Relaxed structures from a DFT study of interstitial Li at the In core of the 30° Shockley partial in InP (F-43m)

They can include metastable forms and reference structures, such as a clean host or a free molecule. Learned potentials proposed many of the starting structures, and made any amorphous part.

The defect in the dipole's cell (In288LiP288, charge +1), relaxed in r2SCAN:
577
Lattice="22.3452 -20.4671 0.9988 21.172 20.4671 -0.9253 0 0 16.707" pbc="T T T"
P 13.007 9.794 -0.405
P 27.513 9.778 -0.251
In 15.438 10.628 -0.273
In 29.907 10.647 -0.335
P 17.895 6.389 -0.225
P 25.141 6.376 -0.191
In 20.313 7.228 -0.189
In 27.545 7.224 -0.249
P 20.286 9.783 -0.204
In 22.699 10.63 -0.198
P 15.471 13.191 -0.247
P 22.701 13.186 -0.158
In 17.898 14.04 -0.168
In 25.107 14.037 -0.193
In 25.211 3.823 -0.131
P 17.971 16.599 -0.073
P 25.132 16.592 -0.109
In 20.396 17.47 -0.051
In 15.858 0.445 0.036
In 22.936 0.416 0.025
P 13.522 -0.477 0.143
In 27.984 -2.988 0.243
In 13.548 -3.033 0.297
P 30.532 -7.218 0.392
P 32.98 -3.7 0.355
In 11.177 -6.565 0.489
In 32.953 -6.318 0.474
P 11.226 -4.049 0.499
P 8.737 -7.279 0.626
In 6.348 -3.002 0.744
In 35.477 -2.973 0.866
P 6.395 -0.439 0.877
In 4.061 0.472 0.999
P 42.961 -0.439 1.107
P 35.541 -0.4 1.238
In 40.57 0.429 1.172
P 4.409 3.007 1.251
In 6.861 3.836 1.31
P 6.923 6.393 1.425
In 35.932 3.909 1.523
P 9.977 -0.635 1.636
P 35.971 6.453 1.563
In 9.36 7.208 1.619
P 11.892 2.925 1.72
P 33.522 3.16 1.703
In 31.144 7.294 1.709
P 31.13 9.837 1.736
In 11.794 10.677 1.662
In 14.302 3.829 1.846
P 14.244 6.387 1.765
P 28.762 6.392 1.834
P 16.655 9.787 1.826
In 26.311 10.629 1.845
In 28.817 3.836 1.898
P 21.524 6.378 1.907
In 16.67 7.229 1.853
In 23.934 7.226 1.898
P 23.904 9.781 1.887
In 19.076 10.632 1.884
P 19.096 13.191 1.924
P 26.306 13.184 1.881
In 21.511 14.045 1.94
P 31.304 -0.445 1.961
P 19.182 2.977 1.955
P 26.424 2.972 1.962
In 21.593 3.824 1.972
P 21.57 16.603 2.034
In 23.981 17.47 2.006
P 24.169 -0.442 2.113
In 12.245 0.413 2.146
In 19.345 0.428 2.136
In 26.561 0.422 2.082
P 16.945 -0.425 2.187
P 19.531 -17.481 2.304
In 21.94 -16.616 2.256
P 22.006 -14.059 2.34
In 24.423 -13.209 2.346
In 21.993 -6.392 2.342
P 21.925 -3.837 2.265
In 17.1 -2.978 2.302
In 24.336 -2.993 2.274
In 17.205 -13.184 2.402
P 17.202 -10.633 2.431
P 24.445 -10.649 2.375
In 19.611 -9.79 2.38
In 26.866 -9.807 2.42
P 19.582 -7.235 2.361
P 26.857 -7.246 2.387
P 14.707 -3.845 2.412
P 29.231 -3.838 2.359
In 31.647 -2.968 2.415
In 14.752 -6.401 2.452
In 29.277 -6.4 2.464
In 9.963 -3.1 2.482
In 33.51 0.749 2.498
P 31.728 -10.681 2.563
In 12.375 -9.815 2.572
P 12.356 -7.266 2.614
P 34.162 -7.206 2.596
In 7.533 -6.432 2.722
In 36.604 -6.412 2.831
P 7.56 -3.881 2.781
In 7.826 0.433 2.808
P 36.675 -3.849 2.947
In 39.122 -3.007 3.022
P 2.975 -0.437 3.106
P 39.336 -0.452 3.227
In 0.588 0.438 3.166
In 36.946 0.389 3.345
P 8.136 2.933 3.382
P 37.09 2.965 3.574
In 10.593 3.728 3.748
P 10.585 6.313 3.73
In 34.777 7.279 3.672
In 32.377 4.015 3.823
P 32.344 6.535 3.807
In 13 7.217 3.834
P 13.005 9.793 3.771
In 29.925 10.663 3.837
In 27.554 7.241 3.924
P 27.525 9.795 3.924
In 15.433 10.634 3.904
P 15.459 13.199 3.933
P 15.526 2.973 3.971
P 30.041 2.975 3.967
In 17.953 3.819 4.029
In 25.213 3.827 4.043
P 17.888 6.376 3.954
P 25.151 6.382 3.983
In 20.307 7.223 3.99
P 20.288 9.781 3.973
In 22.702 10.634 3.979
P 22.717 13.193 4.018
In 17.885 14.041 4.012
In 25.126 14.053 3.984
In 30.127 0.403 4.113
P 22.813 2.972 4.067
P 17.95 16.6 4.118
P 25.193 16.615 4.066
In 20.371 17.466 4.13
P 27.744 -0.451 4.193
P 20.58 -0.436 4.21
In 15.66 0.428 4.239
In 22.971 0.421 4.193
P 23.132 -17.472 4.342
In 25.553 -16.61 4.346
In 20.717 -2.988 4.349
In 18.319 -16.626 4.4
P 25.629 -14.053 4.439
In 20.797 -13.208 4.434
P 23.207 -7.242 4.438
P 18.316 -3.838 4.383
P 25.563 -3.846 4.379
In 27.979 -2.996 4.424
P 13.222 -0.432 4.372
P 18.387 -14.064 4.478
In 28.054 -13.208 4.505
P 20.812 -10.648 4.466
P 28.09 -10.645 4.52
In 16.003 -9.794 4.531
In 23.226 -9.8 4.46
P 15.975 -7.243 4.523
In 18.377 -6.392 4.453
In 25.625 -6.403 4.465
P 32.99 -3.733 4.549
In 13.475 -2.983 4.479
P 13.603 -10.648 4.628
In 30.518 -9.799 4.632
P 30.532 -7.223 4.57
In 11.114 -6.356 4.676
In 32.951 -6.321 4.662
P 11.058 -3.765 4.693
P 8.732 -7.252 4.801
In 6.436 -2.996 4.912
In 35.453 -2.974 5.034
P 6.738 -0.436 5.001
In 4.294 0.43 5.141
P 42.871 -0.44 5.289
In 33.594 0.668 5.27
In 40.481 0.432 5.364
P 4.446 2.984 5.417
P 35.838 -0.472 5.492
In 6.884 3.818 5.467
P 6.933 6.381 5.588
In 35.959 3.905 5.689
P 35.979 6.45 5.747
In 9.364 7.206 5.788
In 11.795 10.672 5.84
P 11.84 2.89 5.928
P 33.563 3.135 5.886
P 14.229 6.363 5.945
In 31.134 7.311 5.913
P 31.126 9.85 5.92
In 14.272 3.798 6.034
In 28.812 3.834 6.038
P 28.757 6.392 6.006
In 16.657 7.217 6.028
P 16.65 9.778 5.999
In 26.31 10.622 6.022
P 19.19 2.977 6.13
P 26.419 2.971 6.134
In 21.601 3.823 6.147
P 21.527 6.377 6.082
In 23.937 7.222 6.072
P 23.903 9.777 6.064
In 19.072 10.627 6.058
P 19.096 13.186 6.094
P 26.3 13.176 6.064
In 21.512 14.045 6.11
P 31.452 -0.392 6.195
P 21.576 16.604 6.198
In 23.986 17.48 6.162
P 16.968 -0.434 6.284
P 24.154 -0.445 6.302
In 19.363 0.427 6.272
In 26.542 0.419 6.271
In 21.923 -16.614 6.433
P 19.51 -17.479 6.479
P 21.999 -14.057 6.517
In 24.414 -13.199 6.523
P 19.581 -7.235 6.546
In 21.992 -6.393 6.523
P 14.709 -3.854 6.538
P 21.924 -3.838 6.451
P 29.256 -3.819 6.532
In 17.1 -2.986 6.458
In 24.334 -2.995 6.453
In 17.211 -13.183 6.58
P 17.204 -10.631 6.616
P 24.445 -10.641 6.551
In 19.612 -9.79 6.561
In 26.867 -9.799 6.6
P 26.864 -7.237 6.564
In 14.758 -6.408 6.61
In 29.286 -6.384 6.639
In 31.676 -2.922 6.577
In 12.103 0.406 6.567
P 31.729 -10.685 6.737
In 12.375 -9.819 6.709
P 12.359 -7.272 6.704
P 34.162 -7.219 6.776
In 7.527 -6.448 6.911
In 9.927 -3.099 6.922
In 36.597 -6.406 7.02
P 7.528 -3.901 7.003
P 36.65 -3.847 7.132
In 39.091 -2.996 7.211
P 3 -0.424 7.192
In 7.681 0.449 7.234
In 0.604 0.438 7.278
P 39.318 -0.444 7.464
In 36.938 0.458 7.611
P 8.091 2.968 7.584
P 9.932 -0.626 7.746
P 37.103 3.01 7.768
In 34.764 7.289 7.848
In 10.561 3.746 7.945
P 10.575 6.325 7.909
P 13.007 9.79 7.947
In 32.357 3.927 7.977
P 32.351 6.474 7.973
In 12.997 7.217 8.012
In 29.906 10.649 8.021
P 15.554 2.979 8.144
P 29.999 3.004 8.138
P 17.895 6.389 8.128
In 27.548 7.219 8.105
P 20.285 9.784 8.149
P 27.514 9.775 8.103
In 15.436 10.629 8.08
P 15.469 13.192 8.106
In 30.161 0.459 8.229
P 22.813 2.968 8.247
In 17.967 3.838 8.199
In 25.218 3.819 8.223
P 25.143 6.373 8.162
In 20.313 7.228 8.164
In 22.699 10.63 8.155
P 22.701 13.186 8.195
In 17.894 14.041 8.185
In 25.106 14.037 8.16
P 25.132 16.593 8.244
P 27.779 -0.438 8.349
P 17.967 16.599 8.281
In 20.392 17.47 8.302
P 20.541 -0.43 8.396
In 15.858 0.445 8.39
In 22.946 0.415 8.38
P 23.136 -17.474 8.506
In 25.56 -16.613 8.503
In 20.699 -2.983 8.525
P 13.521 -0.477 8.497
In 18.335 -16.614 8.588
P 25.631 -14.056 8.603
In 20.802 -13.203 8.615
P 20.818 -10.645 8.644
In 23.231 -9.798 8.639
P 23.213 -7.24 8.615
In 18.363 -6.387 8.631
In 25.63 -6.397 8.639
P 18.293 -3.83 8.562
P 25.572 -3.84 8.553
In 27.989 -2.983 8.588
P 18.394 -14.055 8.658
In 28.059 -13.222 8.671
P 28.09 -10.656 8.694
In 15.986 -9.79 8.709
P 15.955 -7.234 8.704
P 30.528 -7.23 8.746
P 32.978 -3.745 8.721
In 13.548 -3.032 8.651
P 13.575 -10.624 8.806
In 30.516 -9.806 8.806
In 11.177 -6.564 8.844
In 32.947 -6.328 8.836
P 11.226 -4.049 8.853
P 8.737 -7.278 8.98
In 6.348 -3.003 9.097
In 35.419 -2.933 9.206
P 6.392 -0.439 9.23
In 4.058 0.471 9.351
P 42.964 -0.439 9.459
In 40.573 0.428 9.526
P 35.628 -0.399 9.634
P 4.407 3.005 9.604
In 6.859 3.834 9.663
P 6.921 6.391 9.778
In 35.932 3.892 9.879
P 35.971 6.441 9.918
P 9.975 -0.635 9.989
In 9.359 7.205 9.973
In 11.796 10.667 10.017
P 11.892 2.925 10.074
P 33.524 3.137 10.055
P 14.243 6.386 10.119
In 31.143 7.298 10.068
P 31.13 9.84 10.092
In 14.302 3.829 10.2
P 28.763 6.387 10.189
In 16.669 7.228 10.206
In 23.934 7.225 10.25
P 16.655 9.787 10.178
P 23.904 9.78 10.24
In 19.076 10.632 10.237
In 26.311 10.629 10.197
P 26.306 13.184 10.234
P 31.268 -0.457 10.344
P 19.183 2.977 10.308
P 26.428 2.969 10.318
In 21.594 3.823 10.323
In 28.823 3.829 10.25
P 21.524 6.378 10.259
P 19.095 13.191 10.275
In 21.51 14.045 10.293
In 26.582 0.418 10.437
P 21.57 16.603 10.386
In 23.98 17.47 10.359
P 16.946 -0.424 10.54
P 24.183 -0.44 10.47
In 12.244 0.413 10.5
In 19.346 0.428 10.487
In 21.938 -16.617 10.609
P 21.924 -3.837 10.617
In 24.334 -2.992 10.622
In 33.512 0.664 10.641
P 19.53 -17.481 10.658
P 22.006 -14.06 10.694
In 24.422 -13.21 10.699
P 24.443 -10.651 10.729
In 19.61 -9.791 10.733
P 19.582 -7.236 10.715
P 26.853 -7.249 10.739
In 21.993 -6.392 10.695
P 29.228 -3.843 10.707
In 17.101 -2.978 10.655
In 31.645 -2.962 10.737
In 17.203 -13.189 10.756
P 17.202 -10.636 10.785
In 26.864 -9.809 10.773
In 14.752 -6.401 10.805
In 29.273 -6.402 10.812
P 14.708 -3.845 10.765
In 9.963 -3.099 10.835
P 31.727 -10.686 10.916
In 12.375 -9.815 10.926
P 34.166 -7.223 10.948
P 12.357 -7.266 10.968
In 7.533 -6.432 11.076
P 7.56 -3.881 11.135
In 36.601 -6.404 11.182
In 7.824 0.433 11.16
P 36.661 -3.843 11.275
In 39.111 -3.009 11.374
P 2.976 -0.437 11.46
In 0.588 0.438 11.52
P 39.373 -0.46 11.595
In 36.987 0.376 11.707
P 8.135 2.933 11.735
P 37.099 2.958 11.933
In 34.777 7.275 12.024
In 10.592 3.728 12.102
P 10.584 6.312 12.084
P 13.006 9.791 12.128
In 32.386 4 12.173
P 32.347 6.523 12.157
In 13.001 7.215 12.19
In 29.924 10.664 12.192
P 15.525 2.973 12.325
P 30.043 2.978 12.332
P 17.888 6.376 12.307
P 25.15 6.382 12.336
In 20.307 7.223 12.342
In 27.552 7.242 12.275
P 20.287 9.781 12.326
P 27.524 9.796 12.277
In 15.434 10.633 12.256
In 22.701 10.634 12.332
P 15.461 13.197 12.28
In 25.126 14.053 12.337
P 22.812 2.971 12.419
In 17.952 3.819 12.381
In 25.211 3.827 12.393
P 22.717 13.193 12.37
In 17.887 14.039 12.366
P 25.192 16.615 12.419
In 22.971 0.421 12.543
In 30.141 0.409 12.469
P 17.951 16.598 12.467
In 20.372 17.465 12.483
P 20.58 -0.437 12.562
P 27.756 -0.449 12.567
In 15.66 0.428 12.591
P 23.131 -17.472 12.695
In 25.552 -16.611 12.7
P 18.316 -3.839 12.736
P 25.554 -3.847 12.73
In 20.717 -2.988 12.701
P 13.221 -0.432 12.725
In 18.32 -16.626 12.755
P 18.389 -14.064 12.832
P 25.628 -14.054 12.792
In 20.797 -13.207 12.788
P 20.811 -10.648 12.82
In 23.225 -9.801 12.813
P 23.205 -7.243 12.791
In 18.377 -6.392 12.806
In 25.623 -6.405 12.815
In 13.475 -2.983 12.832
In 27.967 -2.997 12.759
In 28.053 -13.21 12.858
P 28.09 -10.647 12.873
In 16.003 -9.796 12.884
P 15.975 -7.245 12.876
P 30.531 -7.227 12.919
P 32.995 -3.741 12.878
P 13.603 -10.652 12.981
In 30.517 -9.802 12.983
In 11.114 -6.355 13.029
In 32.952 -6.329 13.003
P 11.058 -3.764 13.046
P 8.732 -7.252 13.156
In 6.435 -2.995 13.265
In 35.462 -2.977 13.373
P 6.739 -0.436 13.355
In 33.612 0.673 13.431
In 4.294 0.431 13.495
P 42.883 -0.442 13.65
In 40.496 0.431 13.728
P 35.837 -0.477 13.844
P 4.446 2.985 13.771
In 6.885 3.819 13.821
P 6.934 6.382 13.941
In 35.956 3.9 14.038
P 35.979 6.445 14.1
In 9.365 7.207 14.142
P 33.567 3.102 14.228
In 11.795 10.675 14.195
P 11.841 2.89 14.281
P 14.23 6.363 14.301
In 31.138 7.305 14.262
P 31.127 9.845 14.272
In 14.273 3.798 14.388
In 28.801 3.844 14.388
P 21.526 6.377 14.435
P 28.755 6.399 14.359
In 16.658 7.217 14.382
In 23.936 7.223 14.424
P 16.651 9.778 14.352
P 23.903 9.778 14.417
In 19.073 10.626 14.412
In 26.31 10.623 14.374
P 19.098 13.185 14.448
P 26.299 13.177 14.417
P 19.189 2.977 14.482
P 26.413 2.973 14.488
In 21.599 3.823 14.499
In 21.513 14.044 14.464
In 23.987 17.48 14.516
P 16.967 -0.434 14.637
P 31.511 -0.399 14.593
In 19.361 0.427 14.623
In 26.528 0.422 14.622
P 21.577 16.603 14.551
P 24.145 -0.446 14.656
P 19.513 -17.479 14.835
In 21.925 -16.614 14.788
P 21.922 -3.839 14.805
In 17.1 -2.986 14.811
In 24.332 -2.996 14.807
P 22 -14.057 14.871
In 17.209 -13.186 14.933
In 24.414 -13.2 14.877
P 24.443 -10.643 14.905
In 19.611 -9.791 14.914
P 19.58 -7.236 14.9
P 26.858 -7.242 14.917
In 21.991 -6.394 14.877
P 14.709 -3.855 14.892
P 29.22 -3.836 14.879
In 31.623 -2.97 14.863
In 12.103 0.406 14.921
P 17.203 -10.633 14.97
In 26.865 -9.803 14.952
In 14.757 -6.409 14.963
In 29.281 -6.401 14.986
P 31.729 -10.682 15.091
In 12.375 -9.82 15.06
P 12.359 -7.272 15.056
P 34.165 -7.211 15.126
In 7.527 -6.447 15.265
In 9.927 -3.099 15.275
In 36.606 -6.414 15.369
P 7.528 -3.901 15.356
P 36.662 -3.854 15.474
P 3.006 -0.425 15.549
In 39.103 -2.997 15.561
In 0.611 0.439 15.637
In 7.682 0.45 15.588
P 39.313 -0.445 15.82
P 8.091 2.969 15.938
In 36.933 0.462 15.954
P 9.933 -0.625 16.1
P 37.101 3.012 16.125
In 34.761 7.289 16.197
In 10.562 3.747 16.298
In 32.359 3.911 16.312
P 10.576 6.327 16.263
P 32.352 6.461 16.322
In 12.997 7.219 16.366
P 15.554 2.978 16.498
P 29.991 3.014 16.487
In 30.116 0.476 16.576
P 22.809 2.968 16.6
In 17.967 3.838 16.553
Li 33.138 -0.844 16.69
P 20.534 -0.432 16.748
P 27.758 -0.445 16.703
P 23.14 -17.473 16.861
In 18.335 -16.614 16.941
In 25.563 -16.611 16.858
P 18.293 -3.831 16.915
P 25.569 -3.842 16.909
In 20.698 -2.983 16.879
P 18.394 -14.056 17.012
P 25.633 -14.054 16.957
In 20.802 -13.203 16.968
In 28.062 -13.219 17.025
P 28.094 -10.651 17.047
P 20.818 -10.645 16.998
In 23.231 -9.798 16.993
P 23.212 -7.241 16.969
In 18.362 -6.388 16.985
In 25.629 -6.399 16.994
In 15.985 -9.791 17.062
P 15.954 -7.235 17.057
P 13.574 -10.624 17.158
In 30.521 -9.799 17.16
